HSE06 run on diamond cubic Si (No. 227), pair made of As at a substitutional site and S at a substitutional site finished: binding energy (positive if they attract) (Fermi level at the valence band's top) = -0.25 eV, binding energy (positive if they attract) (Fermi level at mid-gap) = 0.86 eV, binding energy (positive if they attract) (Fermi level at the conduction band's bottom) = 1.28 eV, binding energy (positive if they attract) (between neutral defects) = 1.28 eV
HSE06 run on zinc-blende GaAs (No. 216), pair made of As-site O and Ga-site Si finished: binding energy (positive if they attract) (Fermi level at the valence band's top) = 0.17 eV, binding energy (positive if they attract) (Fermi level at mid-gap) = 0.31 eV, binding energy (positive if they attract) (between neutral defects) = 1.35 eV